{"formula": "ordered W0.5Mo0.5N", "sg": "Imm2", "xc": "r2SCAN meta-GGA", "average volume per atom [Å³/atom]": 10.2}
{"formula": "As2SeTe2", "sg": "C2/m", "xc": "DFT-LDA", "average volume per atom [Å³/atom]": 25.4}
{"formula": "Pb4SSe2Te", "sg": "C2/m", "case": "+1% uniaxial strain along [010]", "xc": "DFT (PBEsol)", "remark": "doubtful: the gap is so narrow that the bands may be inverted", "directionally averaged hole effective mass (harmonic mean) [mₑ]": 0.111}
{"formula": "La2TiCoO6", "sg": "Fm-3m", "xc": "HSE06 hybrid DFT", "remark": "doubtful: a missing or small moment may come from starting with too little spin, or none", "net spin moment [μ_B/atom]": 0.10}
{"formula": "Pt2Ni6GeSi7", "sg": "Pm", "xc": "r2SCAN meta-GGA", "density of states N(E) averaged over approximately EF ± 0.4 eV [states/eV per atom]": 0.279}
{"formula": "LiPO2", "sg": "R-3m", "xc": "DFT (PBE)", "wavenumber of the lowest-lying optical phonon at the Brillouin zone centre (negative if imaginary) [cm^-1]": -385.7}
{"formula": "Ti2WNiSi4", "sg": "Pm", "case": "(100) biaxial strain, ε = -2%", "xc": "MACE-MPA-0 (machine-learned potential)", "average volume per atom [Å³/atom]": 13.5}
{"formula": "ordered Sb2P1.5As1.5Al", "sg": "P3m1", "case": "under an applied pressure of 1 GPa", "xc": "RPBE+D3(BJ)", "calculated E_gap [eV]": 0.00}
{"formula": "Ga6SeS5", "sg": "Cm", "case": "(100) biaxial strain, ε = +1%", "xc": "PBE+D3(BJ)", "average volume per atom [Å³/atom]": 22.5}
{"formula": "CdMn2ZnTe4", "sg": "Cm", "case": "-2% biaxial strain in the (001) plane", "xc": "DFT (PBEsol)", "unit-cell edge length a [Å]": 14.31, "unit-cell parameter b [Å]": 4.346, "cell length c [Å]": 7.865, "mass per unit volume [g/cm3]": 5.481, "average nearest-neighbor distance [Å]": 2.666, "d_min(Cd–first shell) [Å]": 2.797}
{"formula": "hexagonal LiI", "case": "-2.25% biaxial strain in (0001), no Poisson relaxation", "xc": "GLLB-SC", "directionally averaged hole effective mass (harmonic mean) [mₑ]": 0.984}
{"formula": "rosiaite-type CaSb2O6", "case": "(10-10) biaxial strain, ε = +2.4%", "xc": "DFT-LDA", "directionally averaged hole effective mass (harmonic mean) [mₑ]": 3.445}